Calculations on ZrSeTe in P2₁/m (under 4 GPa pressure) with HSE06+D3(BJ) yield a DOS near EF (about ±0.2 eV) of 0.102 states/eV per atom.
Calculations on Mg₆PdCa in P4/mmm with hybrid DFT (HSE06) yield a DOS near EF (about ±0.2 eV) of 0.449 states/eV per atom.
With DFT (r2SCAN), we obtain for Mo₅CrTa₆ in Immm (under biaxial strain of -1.5% in the (010) plane) a unit-cell edge length a of 4.450 angstrom, a lattice constant b of 6.480 angstrom, a cell length c of 13.37 angstrom, a density of 13.93 g cm⁻³, a mean nearest-neighbour distance of 2.734 angstrom and a minimum distance from Cr to its nearest neighbors of 2.729 angstrom.
With HSE06+D3(BJ), we obtain for C₁₈H₁₄O₂Se₂ in P1̄ (under 1 GPa pressure) a computed E_gap of 1.03 eV.